Simulation summary

formula; space group; functional; stiffness matrix element C11 [GPa]; stiffness matrix element C12 [GPa]; stiffness matrix element C13 [GPa]; stiffness matrix element C33 [GPa]; stiffness matrix element C44 [GPa]
Al₆CuNi; P-6m2; PET-OMat-S (machine-learned potential); 111.2; 136.4; 52.14; 159.3; 16.91